compound  case  theory  remark  result
aqueous cleavage of the Si-O bond of Si(C2H5)(OH)2-OSiH3 (a cluster model of a low-k film or a silane's monolayer) by HF with H3O⁺  3 additional explicit water molecules, 1 M preassociated etchant, associative pathway  LC-ωPBE-D3(BJ)/SMD//B3LYP-D4  this method missed its lab check  Gibbs energy of the reactant complex relative to the separated reactants (25 °C) 15.1 kJ/mol; Gibbs energy of the first transition state relative to the separated reactants (Si-F forms and 3 H transfers, 25 °C) 67.8 kJ/mol; Gibbs energy of the first intermediate relative to the separated reactants (adduct, 25 °C) 34.0 kJ/mol; Gibbs energy of the second transition state relative to the separated reactants (H transfer, 25 °C) 54.8 kJ/mol; Gibbs energy of the second intermediate relative to the separated reactants (adduct, 25 °C) 46.7 kJ/mol; Gibbs energy of the third transition state relative to the separated reactants (Si-O breaks and H transfer, 25 °C) 54.1 kJ/mol
clean Cu(111) surface  H2O adsorbed on a full inhibitor layer of methanethiol (bound by MeSH → CH3S* + ½ H2; 6.1 per nm²), surface cell area 1.48 nm²  transition-state theory on optB88-vdW//r²SCAN+rVV10  r2SCAN+rVV10 missed its lab check on layers' densities and losses  Arrhenius activation energy of molecular desorption (250 °C) 0.17 eV; log10 of the rate constant of molecular desorption in s⁻¹ (150 °C) 11.9; log10 of the rate constant of molecular desorption in s⁻¹ (250 °C) 12.4; log10 of the rate constant of molecular desorption in s⁻¹ (350 °C) 12.6; log10 of the rate constant of molecular desorption in s⁻¹ (450 °C) 12.8